Calculated properties

TiZr4 (space group R-3m) by TM → density of electronic states g(E) within roughly 0.2 eV on either side of the Fermi level 2.010 states/eV per atom
Ga2BN2P (space group #44), uniaxial strain ε = +1% along [001] by PET-MAD-S 1.6 (machine-learned potential) → atomic volume 11.6 Å^3/atom
SrAgZnAl2 (space group Imm2) by HSE06 (remark: doubtful: it includes the strain energy of another functional's geometry) → formation energy -0.22 eV per atom
ScCo3B2 (space group P6/mmm), +3% uniaxial strain along [11-20], other dimensions held by PBEsol (remark: without LO-TO splitting) → highest-frequency Γ mode without LO–TO splitting 657 cm⁻¹
SnZr3 (space group #139) by r2SCAN → in-plane ρλ product 12.93 10⁻¹⁶ Ω m², ρ0 × λ (∥ c) 17.65 10⁻¹⁶ Ω m²
ordered Mg0.25Zn0.75S0.75Se0.25 (space group #38), ε_biax = -1% in the (001) plane by r2SCAN → wavenumber of the lowest-lying optical phonon at the Brillouin zone centre (negative if imaginary) 65.34 cm⁻¹, average high-frequency dielectric constant 5.201, orientationally averaged refractive index in the long-wavelength limit 2.281
HfVS2Se2 (space group P2/m) by optB86b-vdW → density of electronic states g(E) within roughly 0.4 eV on either side of the Fermi level 0.545 states/eV per atom, spin polarization near the Fermi level 70.34 %, largest local magnetic moment (spin contribution) 1.129 Bohr magnetons
K2FeGeTe4 (space group I-42m) by HSE06 (remark: doubtful: the cell isn't fully relaxed) → calculated band gap Eg 0.92 eV
Pb2SnSiAs4 (space group I-4) by r2SCAN → atomic volume 27.7 Å^3/atom
Sc2SiGeSe6 (space group R3), -1.5% biaxial strain in the (0001) plane by HSE06+D3(BJ) → calculated direct gap Eg,dir 1.970 eV, E(ε) − E(0) 4.316 meV per atom, mean biaxial stress (tension positive) -2.034 GPa
RaPdF6 (space group #166) by PBEsol → wavenumber of the lowest-lying optical phonon at the Brillouin zone centre (negative if imaginary) -34.71 cm⁻¹
GaAl6BN8 (space group P-4m2) by HSE06 → calculated band gap Eg 4.50 eV
ordered Cd0.25Zn0.75S0.75Te0.25 (space group #8), uniaxial strain ε = -1.5% along [100] by HSE06 → calculated direct gap Eg,dir 1.278 eV, E(ε) − E(0) 1.177 meV per atom, uniaxial stress σ (positive in tension) -1.060 GPa
Cs2KCuF6 double perovskite by HSE06 → wavenumber of the lowest-lying optical phonon at the Brillouin zone centre (negative if imaginary) 64.35 cm⁻¹
ilmenite-type sodium manganese trichloride by HSE06 → calculated band gap Eg 5.20 eV
Ti3Ir2In3 (space group #189) by vdW-DF-cx → density of electronic states g(E) within roughly 0.2 eV on either side of the Fermi level 0.441 states/eV per atom
ordered Cs0.2K0.2Na0.6H (space group #8) by PBEsol → electron effective mass m* 0.66 m0
SrInClBr2 (space group P21/m), +1.2% biaxial strain in the (001) plane by MACE-MPA-0 (machine-learned potential) → E(ε) − E(0) 0.731 meV per atom, mean biaxial stress (tension positive) 0.260 GPa
BAl3PSb3 (space group #160) by r2SCAN → formation energy 0.12 eV per atom
BeOsGe (space group #107), lattice fixed to that of BeOsSi by PBEsol → wavenumber of the lowest-lying optical phonon at the Brillouin zone centre (negative if imaginary) 206.6 cm⁻¹, average high-frequency dielectric constant 17.04, orientationally averaged refractive index in the long-wavelength limit 4.128
NaLiBe2Bi2 (space group P-3m1) by r2SCAN (remark: doubtful: the cell is unstable against strain in DFT) → compression modulus 34 GPa
PtRh4Au4 (space group #139) by PET-OMat-S (machine-learned potential) → Voigt–Reuss–Hill shear modulus 51.77 GPa, Hill-averaged Young's modulus 141.3 GPa, C11 259.1 GPa, C12 114.4 GPa, C13 150.4 GPa, C33 219.9 GPa
La4Zr4Bi3Pb (space group #107) by PBEsol → formation energy -0.58 eV per atom
Nb3WO6 (space group R3) by HSE06 → calculated band gap Eg 0.00 eV